Within r2SCAN+rVV10, non-polar orthorhombic (Pbcn) HfO2 with Dy on 6.25% of the cation sites and compensating vacancies on 1.56% of the O sites (stress-free, one quasi-random Hf30Dy2O63 cell) is found to have a mean Bader charge on Dy atoms of 2.21 e, a mean Bader charge on Hf atoms of 2.73 e and a mean Bader charge on O atoms of -1.37 e.